Simulation summary

Mg3CdTe4 (P-43m), Rh on Mg's site, an ordered alloy by r2SCAN+rVV10 (remark: this charge state isn't settled) -> d_NN(Rh–Te) at q = +1 2.62 Å, magnitude of the Rh displacement from its lattice site for defect charge +1 0.01 Å